## palladium copper silicide Pd$_{8}$CuSi$_{2}$ (Immm)
DFT (r2SCAN) results
minimum Pd–Si interatomic distance: 2.51 Å
minimum Pd–Cu interatomic distance: 2.57 Å

## SrLa2Au6 (P6/mmm)
DFT (r2SCAN) results
minimum Au–Au interatomic distance: 2.75 Å
minimum La–Au interatomic distance: 3.33 Å
minimum Sr–Au interatomic distance: 3.33 Å

## Ca$_{3}$Mn$_{3}$(AsO$_{4}$)$_{4}$ (P2$_{1}$/c)
r2SCAN+U results
minimum As–O interatomic distance: 1.66 Å
minimum Mn–O interatomic distance: 2.06 Å
minimum Ca–O interatomic distance: 2.28 Å

## Na6ZnSn2 (C2/m)
DFT (r2SCAN) results
minimum Zn–Sn interatomic distance: 2.56 Å
minimum Na–Zn interatomic distance: 3.10 Å
minimum Na–Sn interatomic distance: 3.16 Å

## Pr3Ni2Ga2 (Pbcm)
DFT (r2SCAN) results
minimum Ni–Ga interatomic distance: 2.52 Å
minimum Pr–Ni interatomic distance: 2.83 Å
minimum Pr–Ga interatomic distance: 3.01 Å

## lanthanum copper oxide La$_{12}$Cu$_{6}$O$_{25}$ (C2)
DFT (r2SCAN) results
minimum Cu–O interatomic distance: 1.89 Å
minimum La–O interatomic distance: 2.32 Å

## AuRuF6 (C2/m)
r2SCAN+rVV10 results
minimum Ru–F interatomic distance: 1.87 Å
minimum Au–F interatomic distance: 2.14 Å

## Ca-Au-Zn-Sn compound Ca$_{2}$Au$_{3}$ZnSn$_{4}$ (P$\bar{4}$m2)
DFT (r2SCAN) results
minimum Au–Sn interatomic distance: 2.64 Å
minimum Zn–Sn interatomic distance: 2.74 Å
minimum Ca–Sn interatomic distance: 3.39 Å

## thallium neptunium bromide TlNp$_{2}$Br$_{8}$ (P$\bar{1}$)
r2SCAN+rVV10 results
minimum Np–Br interatomic distance: 2.87 Å
minimum Tl–Br interatomic distance: 3.34 Å

## cesium calcium thorium telluride Cs$_{2}$CaThTe$_{4}$ (P2/m)
r2SCAN+rVV10 results
minimum Th–Te interatomic distance: 3.11 Å
minimum Ca–Te interatomic distance: 3.21 Å
minimum Cs–Te interatomic distance: 3.76 Å

## La-Zn-Ga compound La$_{8}$Zn$_{2}$Ga (C2/m)
DFT (r2SCAN) results
minimum La–Zn interatomic distance: 2.99 Å
minimum La–Ga interatomic distance: 3.20 Å

## Mg-Ti-Pt-Zn compound MgTiPt$_{4}$Zn$_{2}$ (P4/mmm)
DFT (r2SCAN) results
minimum Mg–Pt interatomic distance: 2.69 Å
minimum Pt–Zn interatomic distance: 2.69 Å
minimum Ti–Pt interatomic distance: 2.69 Å

## La2Ni2Ir (Immm)
DFT (r2SCAN) results
minimum Ni–Ni interatomic distance: 2.42 Å
minimum Ni–Ir interatomic distance: 2.60 Å
minimum La–Ni interatomic distance: 2.92 Å

## Cu$_{3}$TiTe$_{2}$S$_{2}$ (Cmm2)
DFT (r2SCAN) results
minimum Ti–S interatomic distance: 2.27 Å
minimum Cu–S interatomic distance: 2.32 Å
minimum Cu–Te interatomic distance: 2.58 Å

## Ba-Al-Bi compound BaAlBi$_{2}$ (P4/nmm)
r2SCAN+rVV10 results
minimum Al–Bi interatomic distance: 2.60 Å
minimum Ba–Bi interatomic distance: 3.50 Å

## C$_{10}$H$_{10}$Br$_{2}$Cl$_{6}$N$_{2}$Sn (P2$_{1}$/c)
r2SCAN+rVV10 results
minimum N–H interatomic distance: 1.03 Å
minimum H–C interatomic distance: 1.08 Å
minimum N–C interatomic distance: 1.34 Å
minimum C–Br interatomic distance: 1.87 Å
minimum H–Cl interatomic distance: 2.22 Å
minimum Sn–Cl interatomic distance: 2.44 Å